Computed values

Task: estimate the LAK on r²SCAN geometries result for an In atom (with a share of the trapped electrons; neighbours O at 2.20, 2.21, 2.26 and 2.32 Å; nearest metal In at 3.08 Å; 5.86 Å from the defect) at interstitial H (charge -1; as a hydroxyl; nearest metals Zn at 2.6 Å, In at 2.7 Å, In at 2.8 Å, Zn at 2.9 Å and In at 3.1 Å) in amorphous indium-zinc oxide (2:1 In:Zn) (remark: such values missed their lab check, which had only other elements; a learned potential made the glass; it may ionize in a larger cell; metals trap two of the electrons, and in HSE06 such forms are almost never as stable as charge +1).
Answer: C_Q (e²qQ/h) of ¹¹⁵In 315 MHz and quadrupolar asymmetry 0.67

Task: estimate the r²SCAN ΔSCF result for a Ga atom (with a share of the trapped electrons; neighbours O at 1.86, 1.91 and 1.94 Å; nearest metal Zn at 2.38 Å; 1.71 Å from the defect) at an O vacancy (charge 0; the missing O was bonded to 2 In, 1 Ga and 1 Zn; nearest metals Ga at 1.7 Å, Zn at 1.7 Å, In at 2.5 Å, In at 3.0 Å and Ga at 3.5 Å) in amorphous indium gallium zinc oxide with an atomic ratio of In:Ga:Zn = 5:1:3 (remark: not checked against measurements; a learned potential made the glass).
Answer: Ga 2p core-level shift (CLS) from the mean Ga binding energy in the pristine film -0.78 eV

Q: What does ωB97M-V without VV10//ωB97X-D3(BJ) give for gaseous Ni(MeCp)2 (name: bis(methylcyclopentadienyl)nickel) (remark: not checked against measurements)?
A: The static electronic polarizability (α<sub>xx</sub> + α<sub>yy</sub> + α<sub>zz</sub>)/3 is 22.8 Å³.

Task: estimate the transition-state theory with Eckart tunneling on ωB97M-V//ωB97X-D3(BJ) result for the vapor-phase conversion of MoI<sub>4</sub> and N<sub>2</sub>O to MoOI<sub>4</sub> and N<sub>2</sub> via oxygen transfer (remark: this method missed its lab check on rates; spin-contaminated; needs a change of spin, so may be far slower; a path in another spin may be far faster).
Answer: log₁₀ reaction probability per collision (100 °C, singlet surface, high-pressure limit) -24.5, log₁₀ reaction probability per collision (200 °C, singlet surface, high-pressure limit) -20.4, log₁₀ reaction probability per collision (300 °C, singlet surface, high-pressure limit) -17.5 and log₁₀ reaction probability per collision (400 °C, singlet surface, high-pressure limit) -15.4

Q: What does RPBE at r²SCAN's lattice give for C on Si's site next to interstitial H in diamond cubic Si in Fd-3m (charge +1, C3v symmetry, local vibrational mode: the highest of 4, mainly a stretch of C-H)?
A: The harmonic frequency calculated in the 64-atom host supercell is 2697 cm-1.

Task: estimate the r2SCAN result for diffusion of the Co self-interstitial along the coincidence interface of CoAl(110) with Si-terminated 3C-SiC(111) (periodic interface cell with 8:11 surface cells, 12.4° between the lattices, SiC strain 3.1% × -3.3%) (remark: this method missed its lab check; an idealized interface; the host has moments that may be an artifact; not relaxed in its magnetic state; the interface was relaxed in a higher electronic state).
Answer: energy barrier to migration along [001] 2.30 eV, energy barrier to migration along [1-10] 2.03 eV, excess migration barrier over bulk for the easiest direction 1.45 eV and migration barrier in the easiest direction minus the bulk's, plus the segregation energy -3.52 eV

Task: estimate the r²SCAN+rVV10 result for wurtzite AlN with 33.3% Gd on the cation sublattice ((0001) film, 0% biaxial strain, one Al<sub>32</sub>Gd<sub>16</sub>N<sub>48</sub> SQS) (remark: not checked against measurements).
Answer: a-axis lattice parameter 3.350 Å and unit-cell dimension along the c axis 5.236 Å

Q: What does r2SCAN give for a Zn<sub>Sn</sub> center in rutile tin dioxide (defect charge of -2)?
A: The on-site force constant of Zn along the softest direction is 5.6 eV/Å², the middle eigenvalue of the on-site force-constant matrix of Zn is 8.2 eV/Å² and the on-site spring constant k<sub>max</sub> of zinc in the direction of greatest stiffness is 11.7 eV/Å².

Q: What does HSE06 on r²SCAN geometries give for an O atom (bonded to 3 In and 1 Zn; 2.78 Å from the defect) at an O vacancy (charge +2; the missing O was bonded to 2 In, 1 Ga and 1 Zn; nearest metals In at 2.1 Å, Zn at 2.4 Å, Ga at 2.4 Å, In at 2.7 Å and In at 3.5 Å) in amorphous indium gallium zinc oxide with an atomic ratio of In:Ga:Zn = 2:1:1 (remark: such values missed their lab check; a learned potential made the glass; the structure isn't a minimum in HSE06; the sign means little, as η is near 1)?
A: The ¹⁷O NMR quadrupolar coupling parameter C_Q is 1.99 MHz.

Task: estimate the PW6B95-D3(BJ)//ωB97X-D3(BJ) result for the vapor-phase ligand metathesis of RhCl(PF3)2 with AlI3 giving RhI(PF3)2 and AlClI2 (remark: not checked against measurements).
Answer: ΔH of reaction at 298 K -44.6 kJ mol⁻¹

Task: estimate the r²SCAN-D4//ωB97X-D3(BJ) result for the gas-phase dissociative electron attachment e⁻ + SiMe2(OSiMe3)2 → (CH3)3SiOSi(CH3)OSi(CH3)3⁻ + CH3 (parent molecule: octamethyltrisiloxane) (remark: not checked against measurements).
Answer: 0 K thermochemical threshold energy 2.68 eV

Q: What does HSE06-D3(BJ) on r²SCAN+rVV10 geometries give for a parallel bilayer of SnS2 on H-MoTe2 in AbA AbC stacking (sites lettered from the bottom, anions in capitals, strained to a common lattice) (remark: not checked against measurements)?
A: The electrostatic potential of the top vacuum region relative to the bottom one is 6.0 mV.